CaNi₄Zn₂ (No. 136), Hᵢ center / DFT (r2SCAN) / binding energy (BE) of one additional H atom 0.51 eV / effective volume of one added hydrogen atom 1.8 Å³ / M_tot(host cell + one H atom) − M_tot(host cell) 0.00 Bohr magnetons
Gd₂Ni₂In (No. 65), Hᵢ center / DFT (r2SCAN) / binding energy (BE) of one additional H atom 0.44 eV / effective volume of one added hydrogen atom 2.5 Å³ / M_tot(host cell + one H atom) − M_tot(host cell) 0.11 Bohr magnetons